Computed values

formula, symmetry, case, method, remark, result
a-Si₃N₄ with 4.3 NH₂/nm² and 4.3 NH/nm², -, "etch step (*N)2SiF2 + HCl(g) → (*N)SiClF2 + *NH (HCl breaking the Si-N back bond; once the site has reacted with 1 HF), reacting Si: initial d(Si-F) = 1.59, 1.61 Å, d(Si-N) = 1.73, 1.75 Å, 1.73 Å bond broken, 1.16 nm² supercell", RPBE//r2SCAN+rVV10, "r2SCAN+rVV10 missed its lab check on barriers; a higher saddle may lie on the way; a proton is already shared or passed in the adsorbed state; its edge-sharing tetrahedra may be unusually reactive; one patch of a glass that a learned potential made; one site of one small amorphous model; the surface is metastable, as it has a lower form", activation energy from the adsorbed state 1.81 eV
amorphous In-Ga oxide (In:Ga = 1:1), -, "108 O atoms, defect-free, quenched sample 5", r2SCAN with semicore states, such values missed their lab check; a learned potential made the glass, mean absolute ¹⁷O quadrupolar coupling constant C_Q over all sites 4.38 MHz; average absolute nuclear quadrupole coupling constant (C_Q) of ¹⁷O for the 80 sites with 3-fold metal coordination 4.93 MHz; average absolute nuclear quadrupole coupling constant (C_Q) of ¹⁷O for the 27 sites with 4-fold metal coordination 2.85 MHz
α-cristobalite SiO₂(101) surface with 4.9 single silanol groups per nm², -, "gain peak (mostly the O-H stretch of hydrogen-bonded OH bonded to Si; the lower in wavenumber of 2 such) in the infrared difference spectrum (after less before, reacting groups only, field normal to the surface, 20 cm-1 line width) of the step Ge-O-H* + HfCl4 → Ge-O-HfCl3* + HCl (earlier: GeCl4 binds at O-H and loses Cl as HCl, then H2O replaces the grafted group's Cl with OH, releasing HCl (three times)), 1.6 nm² supercell", r2SCAN+rVV10, such values missed their lab check in r2SCAN+rVV10; the product may have lower forms, harmonic frequency 3489 1/cm
gas-phase reaction MoH2Cp2 + Si(NH2)(OSiH3)3 → MoH2(NH2)Cp + Si(OSiH3)3(cyclo[CHCHCHCHCH]), -, second reactant: a molecular model of an amino group on oxide; surface modeled: silicon oxynitride, ωB97X-D3(BJ), -, first reactant's reacting Mo–C bond length 2.22 Å; Mayer bond order (MBO) of the reactive Mo–C bond in the first reactant 2.41; net charge on the Mo atom in reactant 1 by Hirshfeld partitioning 0.35 e; second reactant's reacting Si–N bond length 1.70 Å; MBO(Si–N) for the reacting bond in the second reactant 1.31; Hirshfeld partial charge on Si at the reaction site of the second reactant 0.58 e
hydroxylated α-Al₂O₃(0001) termination with 15.3 μ-OH/nm², -, "N atom (bonded to C and Ta; accepting an H bond from O) of intact adsorbed Ta(NtBu)(NMe2)3, coverage 0.73 × 10¹⁴ cm⁻²", r2SCAN on r2SCAN+rVV10 geometries, -, Q_Bader of N (ground state) -1.29 e; Bader charge of N with the core hole (hole charge included) -1.15 e; gain in QTAIM electron population of the adsorbate due to the core hole (exaggerates the charge transfer) 0.12
the reaction AlCl2* + CuI* → AlCl2I* + Cu* on Al/Cu-terminated η2-CuAl(001) (axes b < c < a), -, -, rev-vdW-DF2, this method puts whole depositions too far uphill, reaction energy for separately adsorbed reactants and products 0.30 eV
the reaction IrCp(CO)2(g) → Ir(s) + 5/2 C2H2(g) + 2 CO(g), -, -, optB88-vdW//rev-vdW-DF2, "this method missed its lab check, putting depositions too far uphill", ΔE_elec of reaction 6.21 eV; Gibbs free energy of reaction at 200 °C and 1 bar partial pressure of each gas 3.27 eV; Gibbs free energy of reaction at 300 °C and 1 bar partial pressure of each gas 2.72 eV; Gibbs free energy of reaction at 400 °C and 1 bar partial pressure of each gas 2.17 eV
GaN(10-10) with one NH₂ adsorbed at each top-layer Ga site and one H at each top-layer N site, -, "surface N atom (bonded to 3 H and Ga; donating an H bond to F, donating an H bond to N; 0.1 Å above the adsorbate-free surface's top heavy atom) beside reacted HF (split into F (with no bond to the surface) and H (on N)), coverage 1.01 × 10¹⁴ cm⁻²", r2SCAN ΔSCF on r2SCAN+rVV10 geometries, "its lab check passed, but had no case like this; other products may be lower", binding energy E_b of the nitrogen 1s level with respect to the vacuum level of the surface without adsorbates (calibrated to one measured line) 403.87 eV; N 1s binding energy shift relative to the substrate peak 2.80 eV; ΔBE_initial(N 1s) vs. substrate peak 1.05 eV; final-state (screening) contribution to the N 1s binding energy shift from the substrate line 1.75 eV
substitutional Nb at a site 4.6 Å below the Mo(100) surface, -, -, RPBE on rescaled rev-vdW-DF2 geometries, the same calculation in rev-vdW-DF2 missed its lab check on pure metals, E_f(Nb_Mo) with respect to solid Nb and Mo -0.21 eV
"In-Ga-Zn oxide (amorphous, 1:3:6 metal atomic ratio)", -, "O atom (neighbours Ga at 1.88 Å (which has 4 O), Zn at 2.06 Å (4 O), Zn at 2.09 Å (4 O), In at 2.17 Å (5 O); 2.38 Å from the defect) at an O vacancy (charge +2; the missing O was bonded to 1 Ga and 3 Zn; nearest metals Zn at 2.2 Å, Ga at 2.3 Å, Zn at 2.5 Å, Zn at 2.6 Å and Ga at 3.1 Å)", DFT (r2SCAN), "not checked against measurements; a learned potential made the glass; includes a lasting rearrangement of the glass; without the cell's charged background, about 0.2 eV higher per unit of positive charge; with the core hole its sign may differ", "initial-state contribution to the O 1s binding energy shift from the average over O atoms in the defect-free film 0.66 eV; ΔE_B(O 1s, initial state) with respect to the same site in the defect-free cell 0.50 eV"
monoclinic zirconium dioxide, -, "Sn at the Zr position, total spin moment of 1 μB in the -1 charge state and 0 μB in the -2 charge state", hybrid DFT (HSE06), one charge is never the lowest (negative U); the host also self-traps holes; such values missed their lab check, photoluminescence linewidth at 0 K for recombination of a valence-band hole with the defect in charge state -2 0.58 eV
[Ce(C₅H₇O₂)(H₂O)₆]²⁺ + C₅H₇O₂⁻ = [Ce(C₅H₇O₂)₂(H₂O)₄]⁺ + 2 H₂O (aqueous), -, "ligand, in any protonation state: acetylacetonate", r2SCAN-D4/SMD//B3LYP-D4 with 12 explicit outer waters, "the same calculation in ωB97M-V/SMD missed its lab check; the method's mean absolute error on like measurements is 2.9 log units; Ce's f orbital was held fixed, which can move it by several kJ/mol", base-10 logarithm of the binding constant K at 25 °C 8.9
amorphous oxide of In and Zn in the atomic ratio 1:3, -, "H atom (neighbours Zn at 1.64 Å (which has 3 O), Zn at 1.68 Å (3 O); nearest O at 2.48 and 2.58 Å) at interstitial H (charge -1; as H on metal; nearest metals Zn at 1.6 Å, Zn at 1.7 Å, Zn at 2.7 Å, In at 2.9 Å and Zn at 3.2 Å)", DFT (r2SCAN), "such values missed their lab check, which had only other elements; a learned potential made the glass; usually not the lowest form at this charge; includes a lasting rearrangement of the glass", ²H C_Q 0.053 MHz; quadrupolar asymmetry 0.68
gold (Au), Fm-3m, "Be diffusion by exchange with a vacancy, replacing gold, with a gold-site vacancy as its partner", optB86b-vdW on r2SCAN geometries, not checked against measurements, "migration energy for three-dimensional diffusion 0.12 eV; E_saddle,max (solute hops) − E_min (solute–vacancy pair) 0.12 eV; binding energy of the solute–vacancy pair (positive values mean binding) 0.10 eV"
H interstitial defect in the vicinity of the orthorhombic HfO₂(100)/a-SiO₂ interface, -, "depth 4.0 Å in o-HfO₂ (from interface 2), 1 O neighbours at q = +1, 3 Hf neighbours at q = -2", HISS, "one site in one model; a metastable level in HSE06; the H stays a proton, with its electrons on the stack's own atoms; the same calculation in HSE06 missed its lab check", (+1/0) charge transition level above the VBM of orthorhombic HfO₂ 5.95 eV; (0/-1) charge transition level above the VBM of orthorhombic HfO₂ 2.92 eV
monoclinic HfO2, P21/c, "interstitial Fe, net spin 4 μB at charge +2 and 3 μB at charge +1", HISS, -, total mass-weighted distortion ΔQ (+2/+1) 2.11 amu^½ Å; largest atomic displacement between the +2 and +1 charge states 0.12 Å
Mn5/Ag(111), -, unreacted with the surface, DFT-PBEsol, the same calculation in r2SCAN+rVV10 missed its lab check, "total energy difference, heaped or upright configuration minus flat-lying configuration 0.15 eV"
cubic yttria, -, "complex formed by Al at the Y position and Hf at the Y position, charge state -1, C1 symmetry", PBEsol at r2SCAN's lattice, -, average Al–O bond length over 2 bonds to the defect Al 1.797 Å
Ti substituting for Al at the coincidence interface of Al3Sc(111) with Ti-terminated TiN(111), -, "A = 0.87 nm² per solute, coincidence lattice of 1:4 surface meshes, azimuthal rotation 0°, TiN strained by -3.4% and -3.4%", DFT (r2SCAN), "this method missed its lab check; an idealized interface, with no sites tried inside the TiN; the conductor would break within itself first", "Rice-Wang ΔW_sep per solute, solute retained on the cleaved Al₃Sc surface (< 0 embrittling) 0.06 eV; areal change in work of separation caused by the solute (negative if embrittling), solute on the Al₃Sc fracture surface 0.01 J/m^2"
diamond cubic silicon, Fd-3m, "complex formed by substitutional Au and substitutional Ga, charge +1, spin 1/2, about Cs symmetry, nucleus: Au with 3 Si at 2.42 to 2.44 Å and 1 Ga at 2.64 Å, part of the defect, 2.42 Å from the atom with the most spin", DD-PBE0 on HSE06 geometries, -, Voronoi atomic spin population ρ 0.144 electrons
Cl-terminated Si₀.₅Ge₀.₅(100)-(2×1) with one Cl per dimer atom, -, "etch step (*Ge)GeCl3 + *Si-Cl → *Ge-*Si + GeCl4(g), where the two that stay were already bonded before the step (GeCl4 leaving, with a neighbour's Cl; once the site has reacted with 2 HCl), 1.22 nm² cell, at the germanium atom that initially has bonds of 2.15, 2.15 and 2.16 Å to chlorine and 2.49 Å to germanium and loses the 2.49 Å bond", HSE06-D3(BJ)//r2SCAN+rVV10, "includes the strain of a crowded layer; its k-points omit Γ, so the gap may be too wide; one random arrangement of the alloy", "calculated energy gap E_g of the thin slab with its surface states prior to the reaction 2.06 eV; vacuum-referenced highest occupied eigenvalue of the slab prior to the step -6.66 eV; energy of the lowest unoccupied state of the initial slab, referenced to vacuum -4.60 eV"
clean Ge(001)-2×1, -, "reaction In(CH3)3(g) → In(CH3)2* + CH3* (dissociative adsorption; the two halves go to the two atoms of one dimer) at whichever two nearby dimer atoms give the lowest path (bare Ge and bare Ge), 2.56 nm² cell", r2SCAN+rVV10, -, "ΔE_ZPE of the product state, referenced to the separated reactants 0.08 eV"
third transition state in the aqueous cleavage of the Si-C bond of Si(OH)2F-CH3 (a cluster model of a low-k organosilicate) by NH2O⁻, -, "3 further explicit waters, etchant at 1 mol/L, associative path; at this point: Si-C breaks and H transfer", B3LYP-D4/C-PCM, -, Si–C_LG distance (LG: leaving group) 2.362 Å; absolute value of the imaginary frequency 1118 1/cm
amorphous In-Ga-Zn oxide (In:Ga:Zn = 1:4:1), -, "O atom (bonded to 3 Ga; 2.69 Å from the defect) at an O vacancy holding one H (charge +1; as H on metal; the missing O was bonded to 1 In, 2 Ga and 1 Zn; nearest metals Ga at 1.8 Å, Zn at 2.1 Å, Ga at 2.3 Å, In at 2.4 Å and Ga at 3.5 Å)", HSE06 on r2SCAN geometries, such values missed their lab check; a learned potential made the glass, ¹⁷O quadrupolar coupling constant C_Q 5.09 MHz